First-principles data

| Compound | Space group | Theory | Incompressibility [GPa] |
|---|---|---|---|
| NaLiB2C2 | Pmm2 | HSE | 151 |